First-principles data

TbVO3 in Pnma was studied in r2SCAN+U (remark: 4f moments left out), where its net magnetic moment μ equals 0.00 Bohr magnetons per atom.

HgSb2 in P-3m1 was studied in r2SCAN+rVV10, where its net magnetic moment μ equals 0.00 Bohr magnetons per atom.

Y2SiSe in Cmcm was studied in r²SCAN, where its net magnetic moment μ equals 0.00 Bohr magnetons per atom.

Within r²SCAN, AuSi in Pnma is found to have a net magnetic moment μ of 0.00 Bohr magnetons per atom.

Within r2SCANh, Sr2B2O5 in P2_1/c is found to have a net magnetic moment μ of 0.00 Bohr magnetons per atom.

Within r2SCAN+rVV10, In4S in I4/m is found to have a net magnetic moment μ of 0.00 Bohr magnetons per atom.

Within r²SCAN, Sm6MgGe2S14 in P3 (remark: 4f moments left out) is found to have a net magnetic moment μ of 0.00 Bohr magnetons per atom.

α-B2O3 was studied in r²SCAN, where its net magnetic moment μ equals 0.00 Bohr magnetons per atom.

Fe2Pt in I4/mmm was studied in r²SCAN, where its net magnetic moment μ equals 2.14 Bohr magnetons per atom.

Within r2SCAN+U+rVV10, Ge2MoO6 in C2/c (remark: the magnetic order is undecided) is found to have a net magnetic moment μ of 0.22 Bohr magnetons per atom.

Within r²SCAN, W3Si4 in I4/mmm is found to have a net magnetic moment μ of 0.00 Bohr magnetons per atom.

Lu2ZrN2 in Immm was studied in r²SCAN, where its net magnetic moment μ equals 0.00 Bohr magnetons per atom.